Computed values

[DFT (LDA)] Pd9NiIn2 [P4/mmm], Ag substituting for Pd (site 3 of 4), 1 in 18 (remark: doubtful: it includes the strain energy of another functional's geometry): substitution energy E_sub = 0.4 eV
[DFT-r2SCAN] Ag1 Ba2 Ga4 Ge3 [P-4m2], neutral Ga-on-Ge antisite defect (Ga(Ge)) (5-fold site), calculated in a cell of 30 atoms: average nearest-neighbor outward relaxation at the defect site = -0.032 Å, largest displacement magnitude among host-lattice atoms = 0.041 Å
[PET-OMat-S+D3(BJ) (machine-learned potential)] S10 Sn1 W4 [Cm], two-dimensional crystal, layer number N = 1: formation enthalpy = -0.6 eV per atom
[mTASK] Hf2Sn2S5Se3 [P3m1], As substituting for S (site 4 of 5), 1 in 15 (remark: doubtful): computed largest Eg near the Fermi energy = 1.193 eV
[DFT (LDA)] Ge1 Mn1 Y1, (001) surface slab, ≈14-Å-thick layer with the outermost Y substituted by La, indices in the ordered crystal's lattice basis: magnetic moment per atom = 0.7 μB per atom
[EV93] Mg2 Pb1 Se2 Te1 [Cmc21] (remark: doubtful): conduction-band effective mass = 0.39 m₀
[DFT-r2SCAN] Al2 Ni1 Pt1 Ti2 [P-6m2]: formation enthalpy = -0.7 eV per atom
[PET-OMat-S (machine-learned potential)] In3 Pd12 Pt1 [P4/mmm], Cd substitutional on In (Cd(In)) (site 1 of 2), 1 out of 6: substitution energy E_sub = 0.8 eV
[DFT-HSE06] Al3 Ru1 Sn2 Y3 [P-62m], (10-10) surface, 6.2 Å slab: vacuum work function = 3.7 eV
[DFT-r2SCAN] O6 Sb1 Sr2 Y1 [R-3], Hf substitutional on Y (Hf(Y)), 25% Hf-doped: computed largest Eg near the Fermi energy = 4.247 eV, computed energy gap between occupied and unoccupied states = 0.000 eV
[rVV10] S3 Se5 Sn2 V2 [Cm]: density of states N(E) averaged over approximately EF ± 0.4 eV = 0.555 states/eV per atom, spin polarization ratio near the Fermi energy = 5.23 %, maximum local spin moment = 0.367 μB
[PBEsol+DMFT] Co2 Nb1 Pt1 [P4/mmm]: maximum dynamically screened moment of a d shell in the paramagnetic state = 0.298 μB, maximum equal-time d-shell moment = 1.725 μB
[AM05] Ni1 P2 Zr1 [P4/nmm], (100) surface, 7.2 Å slab: density of states N(E) averaged over approximately EF ± 0.2 eV = 0.647 states/eV per atom
[r2SCAN+SOC] La3IrPt [C2/m], (110) surface, 8.2 Å film (remark: doubtful: it includes the strain energy of another functional's geometry): specific surface energy = 1.0 J m-2
[DFT-HSE06] PbSnSSe [Cm], neutral S-on-Sn antisite (site 1 of 2), 36-atom cell, from the pure elements (remark: doubtful: it includes the strain energy of another functional's geometry): formation energy E_f = 2.0 eV
[DFT-r2SCAN] Ge3N4 [I41/amd], Bi substituting for Ge (4-fold site), 1 in 12 (remark: doubtful): M_tot per cell = 0.206 μB, maximum local spin moment = 0.036 μB